Simulation summary

In<sub>3</sub>Cd<sub>2</sub>ZnP<sub>3</sub>Se<sub>3</sub> (space group Cm, No. 8) | PET-MAD-S 1.6 (machine-learned potential) | B<sub>0</sub> 58 GPa
lanthanum yttrium oxide (LaYO<sub>4</sub>) (space group Cm, No. 8) | MACE-MPA-0 (machine-learned potential) | B<sub>0</sub> 137 GPa
TaZr<sub>2</sub>Se<sub>4</sub>STe (space group Cm, No. 8) | rVV10 | B<sub>0</sub> 34 GPa
intermetallic Sc<sub>2</sub>Hf<sub>3</sub>ZrAl<sub>6</sub> (space group Imm2, No. 44) | PET-OMAD-S (machine-learned potential) | B<sub>0</sub> 95 GPa